Relaxed structures from a DFT study of a vacancy of O at the 180° domain wall on (010) in polar orthorhombic (Pca21) HfO2

They can include metastable forms and reference structures, such as a clean host or a free molecule. Learned potentials proposed many of the starting structures, and made any amorphous part.

The defect with the wall at one place (Hf72O143), relaxed in r2SCAN+rVV10:
215
Lattice="5.1112 5.1266 0 -5.1112 5.1266 0 -0.0006 -0.0001 44.4468" pbc="T T T"
O -1.321 1.506 0.005
O 1.235 3.728 0.004
O -1.32 3.963 0.006
O 3.79 3.963 0.005
O -3.877 6.186 0.005
O 1.234 6.186 0.006
O -1.321 6.632 0.005
O 1.235 8.855 0.004
Hf 0.028 2.484 1.192
Hf -2.527 5.209 1.193
Hf 2.585 5.209 1.193
Hf 0.028 7.61 1.193
O 1.793 1.859 2.181
O -0.763 5.836 2.181
O 4.348 5.836 2.181
O 1.793 6.985 2.181
O -0.88 3.309 2.782
O -3.435 4.386 2.782
O 1.676 4.386 2.783
O -0.88 8.435 2.782
Hf -2.626 2.72 3.824
Hf 2.485 2.72 3.824
Hf -0.071 4.975 3.824
Hf -0.071 10.102 3.824
O -1.332 1.364 4.759
O -3.888 6.332 4.759
O 1.223 6.332 4.759
O -1.332 6.49 4.759
O 1.226 3.781 5.173
O -1.33 3.914 5.173
O 3.781 3.914 5.173
O 1.226 8.908 5.173
Hf -0.054 2.401 6.109
Hf -2.609 5.295 6.109
Hf 2.502 5.295 6.109
Hf -0.054 7.528 6.109
O 1.812 1.905 7.061
O -0.743 5.792 7.061
O 4.368 5.791 7.061
O 1.813 7.032 7.061
O -0.751 3.23 7.801
O -3.307 4.467 7.801
O 1.804 4.467 7.801
O -0.751 8.356 7.801
Hf -2.618 2.737 8.757
Hf 2.493 2.737 8.757
Hf -0.063 4.961 8.757
Hf -0.063 10.087 8.757
O 1.217 1.229 9.67
O -1.339 1.342 9.67
O 1.217 6.356 9.67
O -1.339 6.469 9.67
O 1.217 3.793 10.115
O -1.339 3.905 10.115
O 3.772 3.904 10.115
O 1.217 8.92 10.115
Hf -0.062 2.397 11.028
Hf -2.617 5.302 11.028
Hf 2.494 5.301 11.028
Hf -0.062 7.524 11.028
O 1.813 1.91 11.979
O -0.742 5.789 11.979
O 4.37 5.788 11.979
O 1.814 7.037 11.978
O -0.741 3.226 12.727
O -3.297 4.474 12.728
O 1.814 4.474 12.728
O -0.74 8.352 12.728
Hf -2.617 2.739 13.678
Hf 2.495 2.739 13.678
Hf -0.061 4.961 13.679
Hf -0.06 10.088 13.679
O 1.22 1.231 14.595
O -1.337 1.343 14.59
O 1.218 6.358 14.592
O -1.339 6.47 14.593
O 1.218 3.791 15.037
O -1.339 3.907 15.033
O 3.773 3.907 15.035
O 1.219 8.921 15.038
Hf -0.065 2.397 15.947
Hf -2.618 5.3 15.952
Hf 2.494 5.303 15.95
Hf -0.061 7.526 15.95
O 1.788 1.895 16.924
O -0.753 5.796 16.903
O 4.358 5.794 16.906
O 1.803 7.032 16.91
O -0.752 3.232 17.636
O 1.814 4.465 17.638
O -0.743 8.361 17.642
O -3.297 4.475 17.653
Hf -2.604 2.734 18.604
Hf 2.509 2.731 18.599
Hf -0.053 4.957 18.59
Hf -0.047 10.097 18.597
O -1.319 1.36 19.535
O 1.229 6.337 19.535
O -1.321 6.476 19.521
O -3.883 6.337 19.589
O 1.225 3.754 19.925
O -1.326 3.941 19.944
O 3.78 3.939 19.933
O 1.219 8.88 19.948
Hf -0.045 2.405 20.906
Hf -2.624 5.29 20.886
Hf 2.479 5.282 20.864
Hf -0.09 7.537 20.871
O 4.193 5.888 21.925
O -0.939 5.896 21.955
O 1.623 6.904 21.956
O 1.74 4.318 22.445
O -0.792 3.276 22.512
O -3.331 4.447 22.509
O -0.793 8.408 22.496
Hf 2.557 2.593 23.444
Hf -2.53 2.631 23.507
Hf 0.029 5.04 23.498
Hf 0.029 10.182 23.486
O -1.319 1.4 24.686
O 1.24 3.603 24.663
O -1.321 4.068 24.684
O 3.777 4.059 24.664
O -3.867 6.287 24.667
O 1.24 6.272 24.68
O -1.324 6.523 24.677
O 1.23 8.739 24.675
Hf -0.111 2.646 25.866
Hf -2.672 5.041 25.869
Hf 2.447 5.027 25.861
Hf -0.129 7.769 25.858
O 0.675 4.415 26.847
O 0.67 9.548 26.847
O -1.88 3.267 26.853
O 3.232 3.266 26.858
O 0.796 1.815 27.452
O -1.765 5.865 27.456
O 3.343 5.864 27.455
O 0.783 6.949 27.454
Hf -0.019 0.15 28.494
Hf -0.016 5.278 28.492
Hf -2.571 7.531 28.5
Hf 2.535 7.531 28.492
O 1.245 3.763 29.428
O -1.31 3.921 29.429
O 3.801 3.92 29.432
O 1.244 8.89 29.429
O -1.313 1.345 29.843
O -3.869 6.338 29.844
O 1.242 6.338 29.843
O -1.312 6.47 29.845
Hf -0.034 2.726 30.779
Hf -2.589 4.957 30.779
Hf 2.522 4.959 30.78
Hf -0.033 7.852 30.779
O -1.899 3.222 31.732
O 3.212 3.222 31.732
O 0.657 4.461 31.732
O 0.657 9.588 31.733
O 0.664 1.897 32.47
O -1.891 5.787 32.471
O 3.221 5.787 32.471
O 0.665 7.024 32.471
Hf -0.024 0.167 33.427
Hf -0.024 5.293 33.427
Hf -2.58 7.518 33.427
Hf 2.531 7.518 33.428
O 1.252 3.785 34.343
O -1.304 3.9 34.343
O 3.807 3.9 34.342
O 1.252 8.912 34.343
O -1.304 1.337 34.785
O -3.859 6.348 34.784
O 1.252 6.348 34.785
O -1.304 6.463 34.784
Hf -0.024 2.73 35.7
Hf -2.579 4.955 35.7
Hf 2.532 4.955 35.7
Hf -0.024 7.857 35.7
O -1.89 3.225 36.657
O -4.446 4.461 36.657
O 0.666 4.461 36.657
O -1.89 8.351 36.657
O 0.658 1.899 37.395
O -1.898 5.787 37.395
O 3.213 5.787 37.395
O 0.658 7.026 37.395
Hf -0.032 0.164 38.348
Hf -0.032 5.29 38.348
Hf -2.588 7.523 38.348
Hf 2.523 7.523 38.348
O 1.244 3.777 39.284
O -1.312 3.91 39.284
O 3.799 3.91 39.284
O 1.244 8.904 39.284
O -1.309 1.359 39.697
O -3.865 6.328 39.697
O 1.246 6.328 39.697
O -1.309 6.486 39.697
Hf -0.016 2.716 40.633
Hf -2.572 4.972 40.633
Hf 2.54 4.972 40.633
Hf -0.016 7.843 40.633
O -1.763 3.305 41.673
O -4.319 4.384 41.674
O 0.792 4.384 41.674
O -1.763 8.431 41.674
O 0.676 1.856 42.276
O -1.88 5.832 42.276
O 3.231 5.832 42.276
O 0.676 6.983 42.276
Hf 2.44 2.482 43.264
Hf -0.115 5.208 43.264
Hf 4.996 5.208 43.264
Hf 2.44 7.609 43.264

The defect with the wall at one place (Hf72O143), relaxed in r2SCAN+rVV10:
215
Lattice="5.1112 5.1266 0 -5.1112 5.1266 0 -0.0006 -0.0001 44.4468" pbc="T T T"
O -1.323 1.506 0.004
O 1.232 3.728 0.005
O -1.323 3.964 0.006
O 3.788 3.964 0.006
O -3.879 6.186 0.006
O 1.232 6.186 0.006
O -1.323 6.632 0.004
O 1.232 8.854 0.005
Hf 0.025 2.483 1.193
Hf -2.529 5.209 1.193
Hf 2.582 5.209 1.193
Hf 0.026 7.61 1.193
O 1.791 1.859 2.181
O -0.766 5.836 2.182
O 4.346 5.836 2.182
O 1.79 6.986 2.181
O -0.883 3.309 2.783
O -3.439 4.386 2.783
O 1.673 4.387 2.783
O -0.883 8.436 2.783
Hf -2.63 2.72 3.824
Hf 2.481 2.72 3.824
Hf -0.074 4.976 3.825
Hf -0.074 10.102 3.825
O -1.336 1.364 4.759
O -3.892 6.332 4.76
O 1.22 6.332 4.76
O -1.336 6.491 4.76
O 1.222 3.782 5.174
O -1.333 3.915 5.174
O 3.778 3.915 5.174
O 1.222 8.908 5.173
Hf -0.057 2.402 6.109
Hf -2.613 5.295 6.109
Hf 2.498 5.295 6.109
Hf -0.057 7.529 6.11
O 1.809 1.906 7.062
O -0.747 5.792 7.062
O 4.364 5.792 7.062
O 1.809 7.032 7.062
O -0.755 3.231 7.801
O -3.311 4.468 7.801
O 1.8 4.468 7.801
O -0.755 8.357 7.801
Hf -2.623 2.738 8.758
Hf 2.489 2.738 8.758
Hf -0.067 4.961 8.758
Hf -0.067 10.088 8.758
O 1.213 1.23 9.671
O 1.212 6.357 9.671
O -1.343 6.469 9.671
O 3.768 6.469 9.671
O 1.213 3.795 10.116
O -1.343 3.905 10.116
O 3.768 3.905 10.116
O 1.213 8.921 10.116
Hf -0.066 2.398 11.029
Hf -2.621 5.303 11.029
Hf 2.49 5.303 11.029
Hf -0.065 7.524 11.029
O 1.81 1.912 11.979
O -0.745 5.789 11.98
O 4.367 5.789 11.978
O 1.812 7.039 11.978
O -0.745 3.226 12.729
O -3.301 4.476 12.73
O 1.81 4.476 12.729
O -0.744 8.354 12.73
Hf -2.622 2.741 13.679
Hf 2.489 2.742 13.679
Hf -0.066 4.962 13.681
Hf -0.065 10.089 13.68
O 1.214 1.235 14.594
O 1.212 6.36 14.59
O -1.345 6.471 14.591
O 3.768 6.469 14.589
O 1.213 3.795 15.04
O -1.345 3.906 15.036
O 3.768 3.906 15.037
O 1.213 8.925 15.04
Hf -0.068 2.397 15.949
Hf -0.065 7.527 15.949
Hf -2.621 5.305 15.95
Hf 2.491 5.305 15.951
O 1.795 1.903 16.921
O -0.744 5.791 16.893
O 4.369 5.787 16.897
O 1.812 7.043 16.897
O -0.753 3.228 17.643
O 1.811 4.473 17.647
O -0.743 8.359 17.649
O -3.298 4.485 17.657
Hf -2.627 2.744 18.603
Hf 2.494 2.742 18.607
Hf -0.069 4.954 18.59
Hf -0.057 10.093 18.603
O 1.21 6.356 19.502
O -1.34 6.461 19.49
O 3.769 6.47 19.496
O 1.22 1.233 19.586
O 1.21 3.785 19.949
O 3.767 3.915 19.943
O -1.345 3.91 19.953
O 1.207 8.915 19.96
Hf 2.481 5.305 20.846
Hf -0.071 2.397 20.87
Hf -2.605 5.315 20.882
Hf -0.087 7.519 20.854
O -0.732 5.77 21.81
O 4.341 5.788 21.806
O 1.795 7.017 21.826
O 1.796 4.39 22.509
O -0.749 3.212 22.566
O -3.282 4.493 22.559
O -0.734 8.347 22.553
Hf -2.61 2.723 23.508
Hf 2.498 2.689 23.454
Hf -0.05 4.944 23.508
Hf -0.049 10.099 23.486
O -1.327 1.346 24.434
O -3.874 6.347 24.415
O 1.235 6.324 24.427
O -1.325 6.461 24.425
O 1.23 3.748 24.833
O 3.776 3.914 24.827
O 1.222 8.89 24.846
O -1.331 3.918 24.859
Hf -0.066 2.407 25.781
Hf -2.625 5.278 25.78
Hf 2.493 5.261 25.775
Hf -0.072 7.53 25.773
O 1.676 1.811 26.821
O -0.879 5.863 26.819
O 4.24 5.858 26.814
O 1.679 6.939 26.815
O -0.758 3.26 27.426
O -3.314 4.412 27.422
O 1.791 4.41 27.418
O -0.765 8.391 27.414
Hf -2.529 2.636 28.406
Hf 2.584 2.638 28.41
Hf 0.029 5.039 28.409
Hf 0.031 10.165 28.408
O -1.319 1.393 29.595
O 1.236 3.616 29.598
O -1.321 4.062 29.597
O 3.791 4.061 29.594
O -3.874 6.285 29.595
O 1.237 6.284 29.594
O -1.318 6.52 29.595
O 1.235 8.742 29.596
Hf -0.115 2.639 30.783
Hf -2.67 5.04 30.784
Hf 2.443 5.04 30.783
Hf -0.114 7.765 30.784
O -1.876 3.267 31.774
O 3.235 3.267 31.773
O 0.68 4.414 31.774
O 0.679 9.54 31.774
O 0.797 1.814 32.371
O -1.759 5.867 32.371
O 3.352 5.867 32.371
O 0.797 6.941 32.372
Hf -0.016 0.15 33.414
Hf -0.016 5.276 33.414
Hf -2.572 7.533 33.414
Hf 2.539 7.533 33.415
O 1.245 3.76 34.353
O -1.31 3.923 34.352
O 3.801 3.923 34.352
O 1.245 8.887 34.352
O -1.313 1.347 34.763
O -3.868 6.336 34.762
O 1.243 6.335 34.763
O -1.313 6.474 34.763
Hf -0.032 2.724 35.701
Hf -2.588 4.96 35.701
Hf 2.523 4.96 35.701
Hf -0.032 7.85 35.701
O -1.888 3.229 36.661
O -4.444 4.455 36.661
O 0.668 4.455 36.661
O -1.887 8.355 36.661
O 0.668 1.892 37.387
O -1.888 5.793 37.387
O 3.223 5.793 37.387
O 0.667 7.019 37.387
Hf -0.033 0.161 38.347
Hf -0.033 5.287 38.347
Hf -2.589 7.524 38.347
Hf 2.523 7.524 38.347
O 1.242 3.774 39.285
O -1.314 3.912 39.285
O 3.797 3.912 39.285
O 1.242 8.901 39.285
O -1.312 1.36 39.696
O -3.867 6.326 39.696
O 1.244 6.326 39.696
O -1.311 6.487 39.696
Hf -0.018 2.715 40.633
Hf -2.573 4.972 40.634
Hf 2.538 4.972 40.634
Hf -0.018 7.841 40.633
O -1.763 3.306 41.675
O -4.318 4.381 41.676
O 0.793 4.381 41.676
O -1.762 8.433 41.676
O 0.676 1.854 42.275
O -1.88 5.833 42.275
O 3.231 5.834 42.275
O 0.676 6.98 42.274
Hf 2.438 2.482 43.264
Hf -0.117 5.207 43.265
Hf 4.994 5.207 43.264
Hf 2.438 7.609 43.264
